Task: estimate the MACE-MPA-0 (machine-learned potential) result for monoclinic Hg3Zn3S2Se4 (space group #8).
Answer: lowest optical phonon at the zone centre (negative if imaginary) 18.58 cm⁻¹

Task: estimate the PET-OMat-S (machine-learned potential) result for tetragonal HfTaGe (space group #129).
Answer: lowest optical phonon at the zone centre (negative if imaginary) 87.39 cm⁻¹

Task: estimate the SevenNet-l3i5 (machine-learned potential) result for monoclinic Ca4SbBr5 (space group #12).
Answer: lowest optical phonon at the zone centre (negative if imaginary) 21.37 cm⁻¹

Q: What does PET-OMat-S (machine-learned potential) give for tetragonal TiMn4Mo5 (space group #123)?
A: The lowest optical phonon at the zone centre (negative if imaginary) is 63.56 cm⁻¹.

Q: What does MACE-MPA-0 (machine-learned potential) give for hexagonal ZnIn2GeO6 (space group #187)?
A: The lowest optical phonon at the zone centre (negative if imaginary) is 58.80 cm⁻¹.

Task: estimate the rev-vdW-DF2 result for orthorhombic lead chlorobromide (PbBrCl) (space group #65).
Answer: lowest optical phonon at the zone centre (negative if imaginary) -28.02 cm⁻¹

Q: What does DFT-PBEsol give for rhombohedral SrTiH4 (space group #166) (P = 2 GPa)?
A: The lowest optical phonon at the zone centre (negative if imaginary) is 126.9 cm⁻¹.

Q: What does SG4 give for orthorhombic titanium monosilicide (TiSi) (space group #65) (under uniaxial strain of +1% in the [001] direction)?
A: The lowest optical phonon at the zone centre (negative if imaginary) is 153.3 cm⁻¹.

Task: estimate the BLYP result for rhombohedral LaKSeTe (space group #160).
Answer: lowest optical phonon at the zone centre (negative if imaginary) 74.81 cm⁻¹

Task: estimate the DFT-r2SCAN result for rhombohedral ordered Hg0.5Cd0.5S0.5Te0.5 (space group #160) (biaxially strained by +2% in the (0001) plane).
Answer: lowest optical phonon at the zone centre (negative if imaginary) 19.43 cm⁻¹

Task: estimate the DFT-PBEsol result for AgCu (space group P4/mmm).
Answer: lowest optical phonon at the zone centre (negative if imaginary) 161.6 cm⁻¹

Task: estimate the DFT-HSE06 result for o-MAX TiMo2AlC2.
Answer: lowest optical phonon at the zone centre (negative if imaginary) 71.25 cm⁻¹